r²SCAN run on orthorhombic YRh2Pd3 (space group No. 65) finished: heat of formation = -0.42 eV per atom